Computed values

Sr2IrPtGe6 (space group Amm2); DFT (r2SCAN); Pt–neighbour distance averaged over the 5 closest atoms: 2.515 Å